First-principles data

[r2SCAN+SOC] TaNb₅P₆ (C2), neutral missing phosphorus atom (v_P) (site 2 of 4), 36-atom cell, μi = μi(pure element) (remark: doubtful: it includes the strain energy of another functional's geometry): formation enthalpy = 4.26 eV
[DFT (PBEsol)] HfTi₂Si₂ (101) (P4/mbm), 9.0 Å thick film: work function φ = 3.73 eV